Simulation summary

amorphous SiO2 with 4.1 OH per nm², RuO4 adsorbed on a full inhibitor layer of pivalic acid (bound by tBuCOOH + OH* → C5H9O2* + H2O; 2.8 per nm²), less one molecule per cell,, 1.45 nm² cell, gas at 10 Pa by transition-state theory on HSE06-D3(BJ)//r2SCAN+rVV10 (remark: not checked against measurements; one patch of a glass that a learned potential made; the slab has a lower form; with estimated vibrations) → log10 of the equilibrium fractional coverage by the intact molecule, ignoring reactions (250 °C) -6.5